Computed values

We ran r2SCAN on an O atom (bonded to 1 Ga and 3 Zn; 3.46 Å from the defect) at interstitial H (charge -1; as a hydroxyl; nearest metals Ga at 2.5 Å, In at 2.8 Å, Zn at 3.1 Å, Ga at 3.2 Å and Zn at 5.4 Å) in low-density non-crystalline InGaZnO4 (mass density 5.24 g/cm³) (remark: such values missed their lab check; a learned potential made the glass; it may ionize in a larger cell; metals trap two of the electrons, and in HSE06 such forms are almost never as stable as charge +1; includes a lasting rearrangement of the glass) and found that its ¹⁷O quadrupolar coupling constant C_Q is 3.67 MHz and its EFG asymmetry parameter η is 0.82.